{"formula": "Cu3Co", "sg": "R-3m", "xc": "PET-OMat-S (machine-learned potential)", "B0 [GPa]": 153}
{"formula": "Rh4VMg3", "sg": "P4/mmm", "xc": "PBEsol", "B0 [GPa]": 156}
{"formula": "TaTi2WC4", "sg": "R3m", "xc": "MACE-MPA-0 (machine-learned potential)", "B0 [GPa]": 320}
{"formula": "Os2Ca2Ge2C", "sg": "C2/m", "xc": "PBEsol", "B0 [GPa]": 97}
{"formula": "CdTiMg2", "sg": "P4/mmm", "xc": "HSE06", "remark": "not the ground state", "B0 [GPa]": 55}
{"formula": "CsBa2NaCl6", "sg": "R3", "xc": "PET-MAD-S 1.6+D3(BJ) (machine-learned potential)", "B0 [GPa]": 19}
{"formula": "AuKCsP", "sg": "Ama2", "xc": "PBEsol", "B0 [GPa]": 21}
{"formula": "ScRbGeBr6", "sg": "P312", "xc": "PET-OMat-S (machine-learned potential)", "B0 [GPa]": 12}
{"formula": "HfTi6SiC4", "sg": "P-6m2", "xc": "PBEsol", "B0 [GPa]": 173}
{"formula": "B5N3AsP", "sg": "Amm2", "xc": "PBEsol", "B0 [GPa]": 154}
{"formula": "Sn2CaS3", "sg": "P-3m1", "xc": "PBEsol", "B0 [GPa]": 62}
{"formula": "Mg2Cs2Si2O7", "sg": "P-31m", "xc": "PBEsol", "B0 [GPa]": 111}